Within transition-state theory on RPBE with r2SCAN+rVV10's prefactor, a single Ag adatom on Cu(110) under 1.5% of biaxial tension (remark: not checked against measurements; the prefactor is assumed, and may be tenfold off) is found to have a surface exchange rate per path for the adatom at 25 °C of 94000 s⁻¹, a surface exchange rate per path for the adatom at 100 °C of 2.7e+06 s⁻¹, a surface exchange rate per path for the adatom at 250 °C of 1.2e+08 s⁻¹ and a surface exchange rate per path for the adatom at 400 °C of 1e+09 s⁻¹. Within transition-state theory on r2SCAN+rVV10, an isolated W adatom on Al(111) with 25% Mg in the top layer (remark: not checked against measurements; the adatom is metastable, as it's lower once it enters or rearranges the surface; a lower route may have been missed; functionals disagree on its spin; the added element's arrangement is assumed; the prefactor is assumed, and may be tenfold off) is found to have a surface exchange rate per path for the adatom at 25 °C of 1.8e+08 s⁻¹, a surface exchange rate per path for the adatom at 100 °C of 1.8e+09 s⁻¹, a surface exchange rate per path for the adatom at 250 °C of 2.8e+10 s⁻¹ and a surface exchange rate per path for the adatom at 400 °C of 1.4e+11 s⁻¹.